Computed values

DD-PBE0 gives monoclinic AsS2 in P2_1, No. 4 a calculated largest gap near EF of 2.083 eV and a calculated E_gap (HOMO-LUMO) of 2.083 eV.
PBEsol gives the (110) surface of CaY8 in I4/mmm (15.0 Å film) an electron work function of 2.82 eV.
PBEsol+U gives Mg_Li in β-LiVPO5 (1-in-4 replacement) a total spin moment per cell of 5 μB and a maximum local spin moment of 1.381 μB.
PBEsol predicts that the (010) surface of Rh5Sn in Cmmm (5.8 Å film) has a density of states within about 0.2 eV of the Fermi energy of 1.543 states/eV per atom.